Computed values

formula & symmetry & functional & colour parameter L* & colour parameter a* & CIE b* & metric chroma C*ab \\
\hline
RuRhSi2 & Cm & r2SCAN & 72 & -1 & -4 & 4 \\
HfTiSbAs & P-3m1 & r2SCAN & 74 & 3 & 0.00 & 3 \\